Relaxed structures from a DFT study of the As vacancy at the Ga core of the Frank partial of vacancy type in GaAs (F-43m)

They can include metastable forms and reference structures, such as a clean host or a free molecule. Learned potentials proposed many of the starting structures, and made any amorphous part.

The defect in the dipole's cell (As307Ga308, net moment 1 μB), relaxed in r2SCAN:
615
Lattice="21.3215 -21.2769 -1.8854 20.0624 21.2769 1.9412 0 0 16.0337" pbc="T T T"
As 23.965 -11.869 0.044
Ga 26.282 -11.031 0.02
As 26.278 -8.572 0.02
Ga 21.68 -7.767 0.04
Ga 28.504 -7.568 0.018
As 33.057 -7.429 0.036
Ga 7.864 -6.644 0.044
Ga 35.271 -6.255 0.049
As 21.66 -5.33 0.035
As 28.464 -5.143 0.031
Ga 23.938 -4.547 0.021
As 7.914 -4.172 0.031
As 35.277 -3.73 0.048
Ga 10.277 -3.616 -0.033
Ga 3.354 -2.958 0.03
As 24.133 -2.134 0.032
As 3.5 -0.471 0.041
As 37.713 -0.355 0.049
As 19.108 -18.343 0.092
Ga 21.494 -17.578 0.092
As 21.582 -15.115 0.07
Ga 23.939 -14.333 0.055
Ga 16.937 -14.11 0.076
As 16.99 -11.645 0.068
Ga 19.335 -10.956 0.06
Ga 12.425 -10.407 0.078
As 19.361 -8.509 0.056
As 12.441 -7.951 0.088
Ga 14.809 -7.39 0.057
As 14.843 -4.957 0.059
Ga 17.189 -4.327 0.065
Ga 30.535 -3.884 0.054
Ga 37.639 -2.851 0.054
As 17.261 -1.909 0.093
Ga 19.583 -1.18 0.079
Ga 12.706 -0.591 0.096
As 26.467 0.841 0.131
Ga 14.959 2.123 0.218
Ga 26.545 -1.667 0.376
As 12.603 1.742 0.871
Ga 27.21 -4.002 1.822
Ga 9.467 7.592 1.783
As 7.359 6.196 1.934
As 14.093 7.664 1.923
As 9.524 10.056 1.875
As 16.308 11.027 1.949
Ga 11.679 11.356 1.913
Ga 27.457 -14.277 2.029
As 27.469 -11.771 2.032
Ga 22.81 -11.036 2.049
Ga 29.671 -10.584 2.011
As 22.829 -8.576 2.043
As 29.739 -8.11 2.027
Ga 25.138 -7.748 2.019
Ga 31.874 -6.742 2.041
As 25.11 -5.292 2.004
As 4.506 -3.838 2.033
Ga 6.895 -3.166 2.033
Ga 34.059 -2.917 2.045
As 7.175 -0.651 2.022
As 34.075 -0.306 2.045
Ga 4.815 0.319 2.02
Ga 25.356 1.882 2.033
As 4.97 2.823 2.008
As 32.149 3.439 2.029
Ga 7.376 3.614 2.015
Ga 34.531 4.017 2.027
As 25.32 4.301 2.031
As 18.543 4.52 2.047
Ga 27.65 4.912 2.034
Ga 20.834 5.293 2.032
As 34.643 6.505 2.015
As 27.725 7.346 2.012
As 20.849 7.733 1.996
Ga 30.102 7.852 2.012
Ga 23.167 8.46 2.003
Ga 16.341 8.585 1.964
As 30.121 10.312 2.001
As 23.191 10.907 1.985
Ga 25.528 11.596 1.992
Ga 18.615 11.863 1.965
As 25.562 14.045 1.979
As 18.638 14.319 1.955
Ga 20.979 15.099 1.967
As 21.046 17.56 1.959
As 22.682 -18.406 2.101
Ga 17.938 -17.49 2.094
As 25.118 -15.141 2.063
As 18.061 -15.012 2.08
Ga 20.422 -14.275 2.075
As 20.475 -11.811 2.063
As 13.544 -11.338 2.071
Ga 15.895 -10.717 2.072
As 15.918 -8.266 2.072
As 8.957 -7.571 2.055
Ga 18.264 -7.621 2.064
Ga 11.306 -6.964 2.063
As 18.289 -5.185 2.07
As 11.322 -4.479 2.068
Ga 20.603 -4.455 2.057
As 31.868 -4.222 2.05
Ga 13.731 -4.111 2.066
As 20.726 -2.023 2.071
As 13.713 -1.716 2.075
Ga 23.052 -1.277 2.053
Ga 16.093 -1.074 2.082
Ga 38.954 0.454 2.052
Ga 31.86 0.944 2.059
As 23.023 1.155 2.055
As 16.261 1.319 2.094
Ga 18.531 2.089 2.068
Ga 13.994 5.27 2.128
As 11.567 4.76 2.536
As 12.747 1.506 3.386
As 10.847 6.903 3.657
As 28.343 -4.992 3.86
Ga 12.898 8.293 3.904
As 12.888 10.728 3.921
As 15.146 14.254 3.941
As 17.502 17.597 3.948
As 19.972 20.874 3.948
Ga 26.267 -11.017 4.031
As 26.261 -8.551 4.028
As 12.445 -7.937 4.044
Ga 28.435 -7.433 3.955
As 33.062 -7.439 4.037
Ga 24.016 -4.524 4.034
Ga 30.448 -3.776 3.982
As 35.275 -3.731 4.046
Ga 3.355 -2.962 4.029
As 24.249 -2.1 4.044
Ga 29.261 -1.644 4.045
Ga 26.611 -1.318 3.974
As 3.504 -0.476 4
Ga 1.165 0.397 3.995
Ga 35.365 0.517 4.042
Ga 21.881 2.003 4.046
Ga 15.046 2.116 4.029
As 8.556 2.619 4.043
As 35.618 3.047 4.035
Ga 3.75 3.657 3.993
As 21.924 4.438 4.042
Ga 31.128 4.467 4.043
Ga 24.238 5.155 4.046
Ga 17.437 5.345 4.048
As 31.213 6.928 4.02
Ga 33.573 7.478 4.021
As 24.28 7.592 4.005
As 17.443 7.778 3.988
Ga 26.614 8.263 3.995
Ga 19.741 8.579 4.001
As 26.642 10.699 3.991
As 19.752 11.028 3.977
Ga 29.015 11.244 4.002
Ga 15.133 11.776 3.951
Ga 22.08 11.786 3.986
As 22.122 14.245 3.974
Ga 24.474 14.964 3.985
Ga 17.467 15.128 3.956
Ga 19.873 18.396 3.958
As 19.109 -18.343 4.102
Ga 21.496 -17.581 4.105
As 21.581 -15.116 4.082
Ga 23.936 -14.333 4.069
Ga 16.944 -14.105 4.082
As 23.957 -11.866 4.055
As 17 -11.639 4.074
Ga 19.345 -10.945 4.069
Ga 12.434 -10.392 4.06
As 19.379 -8.495 4.066
Ga 21.702 -7.746 4.054
Ga 14.81 -7.368 4.083
Ga 7.857 -6.639 4.059
Ga 35.272 -6.256 4.053
As 21.716 -5.301 4.057
As 14.836 -4.931 4.093
Ga 17.186 -4.322 4.075
As 7.9 -4.164 4.063
Ga 37.636 -2.85 4.062
As 17.259 -1.904 4.066
Ga 19.578 -1.173 4.054
Ga 12.712 -0.782 4.133
As 37.713 -0.354 4.054
Ga 8.25 0.115 4.146
As 30.51 0.458 4.066
As 26.427 1.085 4.062
As 19.576 1.258 4.094
As 28.741 4.122 4.061
As 15.172 4.51 4.087
Ga 10.268 -3.64 4.175
Ga 11.029 3.102 4.25
As 10.355 -1.22 4.814
Ga 28.622 1.834 4.807
Ga 9.552 7.352 5.778
As 9.589 9.91 5.822
Ga 29.687 -10.594 5.918
As 29.711 -8.091 5.939
As 7.347 6.16 5.894
As 13.996 7.533 5.936
Ga 11.679 11.337 5.92
Ga 27.492 -14.293 6.037
As 27.482 -11.78 6.021
Ga 25.137 -7.748 6.044
Ga 31.846 -6.726 6.008
As 25.146 -5.302 6.046
Ga 27.405 -4.361 6.021
As 31.818 -4.198 5.99
As 4.469 -3.854 6.042
Ga 34.043 -2.935 6.036
Ga 23.031 -1.266 6.032
As 34.126 -0.33 6.049
Ga 4.668 0.341 6.029
Ga 31.928 0.867 6.043
As 4.954 2.825 5.997
As 32.156 3.407 6.038
Ga 7.376 3.608 6.014
Ga 34.526 4.021 6.038
As 25.357 4.309 6.036
Ga 27.678 5.055 6.045
Ga 20.818 5.282 6.046
As 34.649 6.51 6.028
As 27.712 7.452 6.023
As 20.864 7.725 6.002
Ga 30.108 7.877 6.018
Ga 16.256 8.517 5.981
Ga 23.178 8.462 6.007
As 30.131 10.332 6.009
As 23.193 10.907 5.992
As 16.285 10.98 5.961
Ga 25.535 11.576 6.001
Ga 18.596 11.839 5.977
As 25.562 14.032 5.992
As 18.628 14.302 5.963
Ga 20.973 15.087 5.975
As 21.045 17.553 5.963
As 22.694 -18.404 6.112
Ga 17.937 -17.489 6.102
As 25.136 -15.139 6.069
As 18.059 -15.009 6.089
Ga 20.419 -14.274 6.084
As 20.474 -11.81 6.074
As 13.536 -11.314 6.078
Ga 22.807 -11.037 6.062
Ga 15.896 -10.726 6.078
As 22.833 -8.58 6.06
As 15.922 -8.281 6.074
As 8.971 -7.576 6.061
Ga 18.266 -7.623 6.071
Ga 11.356 -7.091 6.076
As 18.291 -5.188 6.074
As 11.409 -4.662 6.083
Ga 20.605 -4.457 6.059
Ga 13.744 -4.007 6.099
Ga 6.835 -3.169 6.064
As 20.703 -2.026 6.055
As 13.861 -1.563 6.141
Ga 16.213 -1.03 6.086
As 6.926 -0.636 6.082
Ga 38.963 0.452 6.059
As 22.957 1.158 6.055
As 16.064 1.373 6.135
Ga 25.243 1.872 6.053
Ga 18.4 2.106 6.08
As 18.514 4.532 6.073
Ga 13.902 5.083 6.074
As 27.772 -1.949 6.22
As 12.109 3.443 6.385
As 10.386 -1.184 7.342
Ga 28.624 1.823 7.285
As 10.703 6.881 7.831
Ga 12.831 8.215 7.93
As 12.872 10.678 7.925
As 15.14 14.247 7.946
Ga 26.283 -11.032 8.036
As 26.285 -8.576 8.038
Ga 28.527 -7.6 8.014
As 33.046 -7.424 8.013
As 28.517 -5.199 8.012
As 7.914 -4.173 8.048
As 35.266 -3.728 8.047
Ga 10.276 -3.616 7.984
Ga 3.354 -2.958 8.047
Ga 8.336 0.21 7.961
Ga 1.164 0.398 8.034
As 8.587 2.83 8.041
As 35.619 3.045 8.041
Ga 3.771 3.659 8.001
As 28.741 4.117 8.033
As 21.931 4.439 8.047
Ga 31.128 4.479 8.025
Ga 24.238 5.17 8.024
As 31.212 6.937 8.022
Ga 33.571 7.496 8.025
As 24.277 7.603 8.02
As 17.453 7.777 7.984
Ga 26.614 8.264 8.045
Ga 19.75 8.575 7.997
As 26.64 10.698 8.019
As 19.753 11.023 7.984
Ga 29.01 11.244 8.012
Ga 15.113 11.762 7.954
Ga 22.081 11.774 7.997
As 22.113 14.233 7.984
Ga 24.461 14.951 7.99
Ga 17.463 15.125 7.962
As 17.505 17.597 7.953
Ga 19.88 18.399 7.964
As 19.998 20.878 7.956
As 19.109 -18.343 8.107
Ga 21.494 -17.578 8.108
As 21.583 -15.115 8.086
Ga 23.939 -14.333 8.072
Ga 16.946 -14.1 8.093
As 23.966 -11.871 8.061
As 16.998 -11.635 8.086
Ga 19.343 -10.947 8.079
Ga 12.428 -10.403 8.095
As 19.374 -8.497 8.076
As 12.444 -7.947 8.105
Ga 21.695 -7.752 8.065
Ga 14.812 -7.386 8.074
Ga 7.864 -6.644 8.061
Ga 35.263 -6.252 8.056
As 21.704 -5.308 8.065
As 14.846 -4.954 8.076
Ga 24.005 -4.546 8.053
Ga 17.193 -4.324 8.08
Ga 30.569 -3.877 8.064
Ga 37.632 -2.851 8.063
As 24.094 -2.113 8.07
As 17.263 -1.906 8.1
Ga 29.554 -1.698 8.094
Ga 19.585 -1.176 8.075
Ga 26.338 -1.212 8.1
Ga 12.709 -0.59 8.111
As 3.5 -0.471 8.058
As 37.712 -0.355 8.064
As 30.546 0.494 8.053
Ga 35.362 0.515 8.063
As 26.41 1.16 8.069
As 19.576 1.255 8.056
Ga 21.875 2.006 8.062
As 15.115 4.527 8.12
Ga 17.395 5.346 8.085
Ga 14.964 2.122 8.235
Ga 10.727 4.372 8.155
As 12.607 1.743 8.885
Ga 9.463 7.606 9.777
As 7.359 6.201 9.944
As 14.092 7.667 9.937
As 9.511 10.075 9.855
Ga 11.672 11.361 9.908
Ga 27.458 -14.283 10.043
As 27.47 -11.781 10.047
Ga 29.682 -10.616 10.017
As 29.76 -8.157 10.03
Ga 25.146 -7.766 10.046
Ga 31.896 -6.793 10.048
Ga 27.403 -4.384 10.016
As 4.505 -3.838 10.049
As 7.175 -0.65 10.038
Ga 4.816 0.32 10.036
As 4.97 2.824 10.023
As 32.162 3.478 10.046
Ga 7.376 3.618 10.028
Ga 34.545 4.033 10.043
As 34.652 6.519 10.031
As 27.728 7.35 10.034
As 20.852 7.731 10.017
Ga 30.103 7.863 10.028
Ga 23.173 8.447 10.033
Ga 16.342 8.585 9.98
As 30.123 10.319 10.018
As 23.194 10.898 10.009
As 16.307 11.027 9.965
Ga 25.529 11.593 10.013
Ga 18.615 11.861 9.983
As 25.562 14.043 9.998
As 18.636 14.318 9.971
Ga 20.978 15.096 9.984
As 21.045 17.558 9.975
As 22.681 -18.407 10.117
Ga 17.941 -17.49 10.11
As 25.118 -15.144 10.078
As 18.063 -15.011 10.097
Ga 20.423 -14.276 10.092
As 20.476 -11.813 10.081
As 13.544 -11.338 10.088
Ga 22.812 -11.043 10.068
Ga 15.895 -10.716 10.089
As 22.836 -8.586 10.064
As 15.917 -8.265 10.089
As 8.956 -7.572 10.073
Ga 18.263 -7.621 10.081
Ga 11.305 -6.965 10.08
As 25.148 -5.317 10.051
As 18.29 -5.185 10.085
As 11.321 -4.479 10.085
Ga 20.605 -4.456 10.073
As 31.913 -4.285 10.051
Ga 13.729 -4.11 10.081
Ga 6.894 -3.167 10.05
Ga 34.067 -2.928 10.058
As 20.686 -2.02 10.084
As 27.73 -1.956 10.073
As 13.715 -1.713 10.091
Ga 22.989 -1.253 10.075
Ga 16.097 -1.073 10.095
As 34.072 -0.303 10.06
Ga 38.956 0.454 10.066
Ga 31.88 0.998 10.054
As 22.993 1.173 10.074
As 16.265 1.32 10.113
Ga 25.295 1.957 10.077
Ga 18.537 2.088 10.088
As 25.307 4.357 10.063
As 18.547 4.519 10.067
Ga 27.655 4.914 10.06
Ga 13.992 5.273 10.144
Ga 20.839 5.291 10.054
As 11.562 4.771 10.55
As 12.747 1.51 11.402
As 10.836 6.919 11.663
Ga 12.892 8.3 11.914
As 12.877 10.735 11.926
Ga 28.508 -7.587 12.026
As 28.509 -5.195 12.011
Ga 30.566 -3.89 12.039
Ga 3.353 -2.961 12.044
Ga 29.541 -1.715 12.015
As 3.504 -0.476 12.016
Ga 1.165 0.396 12.011
Ga 15.046 2.117 12.047
As 35.623 3.048 12.05
Ga 3.75 3.654 12.01
As 31.209 6.936 12.037
Ga 33.573 7.479 12.038
As 24.283 7.577 12.046
As 17.441 7.778 12.005
Ga 26.615 8.257 12.02
Ga 19.74 8.578 12.021
As 26.641 10.694 12.012
As 19.75 11.027 11.995
Ga 29.014 11.242 12.021
Ga 15.126 11.778 11.964
Ga 22.079 11.783 12.005
As 22.121 14.243 11.991
As 15.138 14.255 11.951
Ga 24.473 14.964 12.002
Ga 17.461 15.128 11.969
As 17.497 17.597 11.959
Ga 19.869 18.396 11.971
As 19.973 20.874 11.963
As 19.109 -18.344 12.119
Ga 21.495 -17.583 12.122
As 21.58 -15.12 12.099
Ga 23.936 -14.34 12.087
Ga 16.944 -14.106 12.099
As 23.958 -11.876 12.074
As 16.997 -11.641 12.09
Ga 26.271 -11.037 12.053
Ga 19.343 -10.95 12.086
Ga 12.429 -10.399 12.078
As 26.276 -8.579 12.053
As 19.374 -8.501 12.082
As 12.441 -7.943 12.061
Ga 21.696 -7.756 12.07
As 33.071 -7.46 12.06
Ga 14.804 -7.372 12.099
Ga 7.857 -6.639 12.077
Ga 35.275 -6.259 12.072
As 21.708 -5.313 12.072
As 14.828 -4.934 12.107
Ga 24.013 -4.554 12.062
Ga 17.177 -4.324 12.087
As 7.9 -4.164 12.08
As 35.282 -3.733 12.065
Ga 37.641 -2.851 12.079
As 24.108 -2.121 12.074
As 17.248 -1.905 12.087
Ga 19.564 -1.171 12.083
Ga 26.364 -1.225 12.061
As 37.717 -0.355 12.069
As 30.537 0.485 12.059
Ga 35.371 0.517 12.052
As 26.398 1.143 12.091
As 19.575 1.259 12.12
Ga 21.879 2.008 12.088
As 8.555 2.621 12.058
As 28.741 4.096 12.083
As 21.924 4.439 12.071
As 15.171 4.512 12.104
Ga 31.124 4.48 12.058
Ga 24.245 5.134 12.113
Ga 17.437 5.344 12.067
Ga 10.268 -3.64 12.192
Ga 12.714 -0.778 12.151
Ga 8.25 0.116 12.163
Ga 11.028 3.108 12.264
As 10.357 -1.22 12.831
Ga 28.615 1.805 12.847
Ga 9.553 7.347 13.799
As 9.587 9.9 13.847
As 7.347 6.156 13.911
Ga 11.681 11.32 13.94
As 27.485 -11.793 14.047
Ga 29.704 -10.637 13.976
As 29.749 -8.149 14.027
Ga 27.427 -4.392 14.014
As 27.737 -1.961 14.046
Ga 4.668 0.34 14.046
Ga 31.957 0.898 14.035
As 4.953 2.824 14.014
As 32.164 3.423 14.045
Ga 7.377 3.606 14.031
As 34.65 6.511 14.044
As 27.708 7.426 14.043
As 13.987 7.539 13.951
As 20.862 7.724 14.023
Ga 30.101 7.866 14.04
Ga 16.249 8.518 13.997
Ga 23.177 8.462 14.033
As 30.126 10.322 14.028
As 23.192 10.907 14.012
As 16.278 10.982 13.975
Ga 25.533 11.577 14.019
Ga 18.591 11.84 13.992
As 25.561 14.032 14.009
As 18.624 14.304 13.978
Ga 20.969 15.089 13.989
As 21.042 17.554 13.977
As 22.693 -18.405 14.13
Ga 17.937 -17.49 14.12
As 25.136 -15.144 14.088
As 18.058 -15.011 14.106
Ga 20.418 -14.276 14.1
Ga 27.493 -14.303 14.059
As 20.473 -11.813 14.09
As 13.526 -11.328 14.095
Ga 22.807 -11.041 14.077
Ga 15.887 -10.737 14.094
As 22.834 -8.584 14.073
As 15.912 -8.291 14.09
Ga 25.139 -7.75 14.054
As 8.97 -7.579 14.079
Ga 18.255 -7.632 14.086
Ga 11.354 -7.093 14.093
Ga 31.879 -6.771 14.052
As 25.148 -5.304 14.069
As 18.271 -5.197 14.085
As 11.408 -4.664 14.099
Ga 20.581 -4.467 14.067
As 31.879 -4.253 14.065
Ga 13.742 -4.008 14.116
As 4.468 -3.853 14.058
Ga 6.835 -3.167 14.08
Ga 34.07 -2.942 14.068
As 20.672 -2.036 14.09
Ga 22.989 -1.274 14.082
Ga 16.211 -1.031 14.11
As 6.926 -0.635 14.098
As 34.136 -0.33 14.062
Ga 38.964 0.452 14.077
As 22.958 1.146 14.093
Ga 18.398 2.105 14.106
Ga 34.536 4.025 14.053
As 25.367 4.231 14.102
As 18.512 4.532 14.093
Ga 27.671 5.024 14.071
Ga 13.898 5.088 14.089
Ga 20.816 5.281 14.074
As 13.86 -1.563 14.16
As 16.062 1.372 14.154
Ga 25.278 1.76 14.172
As 12.106 3.447 14.4
Ga 28.576 1.757 15.328
As 10.385 -1.185 15.358
Ga 29.624 -1.691 15.718
As 10.7 6.88 15.857
Ga 8.335 0.21 15.978
As 30.563 0.494 16.031
Ga 3.77 3.656 16.02
Ga 31.111 4.444 16.047
As 31.199 6.91 16.041
Ga 33.559 7.48 16.044
As 24.277 7.59 16.04
As 17.448 7.779 15.999
Ga 12.828 8.214 15.953
Ga 19.744 8.577 16.013
As 12.869 10.677 15.953
As 26.638 10.694 16.033
As 19.749 11.026 15.998
Ga 29.008 11.24 16.03
Ga 15.11 11.76 15.973
Ga 22.076 11.782 16.011
As 15.14 14.246 15.967
As 22.111 14.239 15.998
Ga 24.46 14.953 16.005
Ga 17.463 15.126 15.98
As 17.505 17.598 15.972
Ga 19.88 18.399 15.982
As 19.998 20.878 15.973
Ga 1.164 0.398 16.052
Ga 35.363 0.517 16.078
As 19.578 1.251 16.079
Ga 21.88 1.996 16.097
As 8.586 2.829 16.06
As 35.619 3.044 16.058
As 28.722 4.065 16.053
As 21.933 4.433 16.069
As 15.111 4.529 16.135
Ga 24.244 5.154 16.051
Ga 17.39 5.349 16.101
Ga 26.611 8.259 16.058
Ga 10.727 4.371 16.175
